DFT results

Si2N2O (space group Cmc21), Al on Si's site next to N on O's site, charge 0, spin 1, about C1 symmetry | r²SCAN on HSE06 geometries (remark: such values missed their lab check; not corrected for spin contamination) | zero-field splitting D (spin-spin part only) 40506 MHz | size of the zero-field splitting E (spin-spin part only) 296 MHz
4H-silicon carbide, Hg substitutional on Si ($\mathrm{Hg_{Si}}$), 4H polytype, charge 0, spin 1, on the hexagonal site of Si, about Cs symmetry | PBEsol on HSE06 geometries (remark: such values missed their lab check; not corrected for spin contamination; values under 150 MHz may be the supercell's) | zero-field splitting D (spin-spin part only) 1618 MHz | size of the zero-field splitting E (spin-spin part only) 4 MHz